Within rVV10, monoclinic C6H8N2O2 (P2_1/c, no. 14) is found to have a lowest optical phonon at the zone centre (negative if imaginary) of 48.20 cm⁻¹.

orthorhombic Y2ScBN4 (Pmmm, no. 47) was studied in r2SCAN, where its density equals 4.879 g/cm³, its mean distance to the nearest neighbour equals 2.261 Å, its lattice constant a equals 3.278 Å, its lattice constant b equals 4.639 Å, its lattice constant c equals 6.483 Å and its mean distance from the B site to its 6 nearest neighbours equals 2.256 Å.

Within PBEsol, triclinic InSbS4 (P-1, no. 2) (on the lattice of InSbSe4) is found to have a mean distance to the nearest neighbour of 2.392 Å and a mean distance from the S site to its first shell of neighbours of 2.599 Å.

Within r2SCAN, Ta4CrW3N4 (I4mm) (+1.5% biaxial strain in the (001) plane) is found to have a strain normal to the (001) plane of -1.092 %.